PBEsol ΔSCF on HSE06 geometries predicts that a Si atom (bonded to 3 C at 1.98 to 2.00 Å; 0.0 Å from the defect's centre; 0.5 Å into the 4H-SiC from the interface at the Si face (0001) of 4H-SiC) at a Si dangling bond (backed by three C) (charge -1; 0.5 Å into the 4H-SiC from the interface at the Si face (0001) of 4H-SiC) in a stack of SiO2 on the polar faces of 4H-SiC (model 2) (remark: atoms' shifts narrowly missed their lab check; one small model of the interface; the frozen core made Si's shifts 12% too large in test molecules) has a ΔBE (Si 2p, same atom, with defect minus without) of -1.74 eV, an initial-state contribution to the Si 2p core-level shift relative to the same atom without the defect of -1.32 eV and a final-state relaxation contribution to the Si 2p BE shift vs. the same atom with no defect of -0.42 eV.